First-principles data

La2GaCoO6 [R-3], on the lattice of La2InGaO6 by LAK -> largest single-site spin moment (m_max) 3.071 Bohr magnetons